K2MgC2O6 (space group R-3m), neutral Mg vacancy, 44-atom cell, from the pure elements / MACE-MPA-0 (machine-learned potential) / formation energy E_f 6.30 eV
rutile RuO₂, (110) slab, 15.8 Å thick / HSE (remark: doubtful: it includes the strain energy of another functional's geometry) / specific surface energy 1.64 J m⁻²